HSE06 gives Sn-for-Ga substitution with extra F near the interface of a-SiO₂ capping a-InGaZnO₄ (model 2) (in the amorphous InGaZnO₄, 2.5 Å away from interface 1) (remark: one site in one model; this method missed its lab check) an isotropic Sn-119 hyperfine coupling of the atom with the most spin (charge state +1) of -14676.9 MHz.